DFT results

| crystal | space group | theory | average distance from Br to its 6 nearest neighbors [Å] |
|---|---|---|---|
| Ba4RhAsBr2 | P2/m | r2SCAN | 3.528 |
| Cs2KInBr4 | P2/m | r2SCAN | 3.486 |